First-principles data

the antipolar Pbca polymorph of HfO$_2$ containing 3.12% lanthanum in its cation sublattice and 1.56% fluorine in its anion sublattice (cell and ions relaxed to zero stress, single Hf$_{31}$LaO$_{63}$F SQS cell) was studied in DFT-r2SCAN (remark: not checked against measurements), where its relative energy (polar Pca2_1 phase = 0) equals -15.1 meV per formula unit.
m-phase HfO$_2$ (P21/c) containing gallium at 12.5% and niobium at 12.5% of all cations (cell and ions relaxed to zero stress, single Hf$_{24}$Ga$_4$Nb$_4$O$_{64}$ SQS cell) was studied in DFT-r2SCAN (remark: not checked against measurements), where its relative energy (polar Pca2_1 phase = 0) equals -58.2 meV per formula unit.